Computed values

SnCo2La2C [Immm]
functional: r²SCAN
states at the Fermi level: 0.85 per eV per atom